r2SCAN+rVV10 gives antipolar o-Hf$_{0.5}$Zr$_{0.5}$O$_{2}$ (Pbca) with Sn substituted at 6.25% of the cation sites (lattice-matched to the polar phase's (001) plane under -2% biaxial strain, own minimum-energy orientation, cation disorder from a single Hf$_{15}$Zr$_{15}$Sn$_{2}$O$_{64}$ SQS) a mean Bader charge of Sn of 2.60 e, a mean Bader charge of Hf of 2.73 e, a mean Bader charge of Zr of 2.69 e and a mean Bader charge of O of -1.35 e.